Calculated properties

PBE run on NaTe (Im-3m, no. 229) finished: net magnetic moment = 0.00 μB per atom